Computed values

| Crystal | Space group | System | Functional | Remark | Result |
|---|---|---|---|---|---|
| D022 TaAl3 (100) | - | slab thickness = 7.7 Å | rev-vdW-DF2 | - | density of states within about 0.2 eV of the Fermi energy 0.538 states/eV per atom |
| FeNiB2 (010) | P21/m | slab thickness = 6.0 Å | LDA | doubtful | density of states within about 0.2 eV of the Fermi energy 0.479 states/eV per atom |
| BaFe2As2 | - | slab model of the (101) surface, ~8 Å thick | LDA | doubtful | density of states within about 0.2 eV of the Fermi energy 1.058 states/eV per atom |
| CoCu (11-20) | P-6m2 | slab thickness = 6.1 Å | RPBE | - | density of states within about 0.2 eV of the Fermi energy 1.047 states/eV per atom; spin polarization ratio near the Fermi energy -73.17 %; highest spin magnetic moment among all atomic sites 1.847 Bohr magnetons |